Computed values

- (10-10) face of AlN whose topmost Al atoms each carry one NH2 and whose topmost N atoms each carry one H, band of the Al-N stretch of NH2 bonded to Al (mixed with the motion of the slab's own bonds; the lower in wavenumber of 2 such; 5 modes per cell) at the reacting site before the step N-H* + MoO2Cl2 → N-MoO2Cl* + HCl, 0.9 nm² cell: r2SCAN+rVV10 mean bond distance of the stretching bonds 1.829 angstrom, Cartesian interatomic force constant along the bond 15.4 eV/Å²
- an O vacancy near the interface of amorphous HfO2 on amorphous Al2O3, 3.0 Å into the amorphous HfO2 from interface 1, at a site bonded to 3 Hf: hybrid DFT (HSE06) (remark: one site in one model; this method missed its lab check) isotropic Hf-177 hyperfine coupling constant of the atom with the largest spin density, charge state +1 125.3 MHz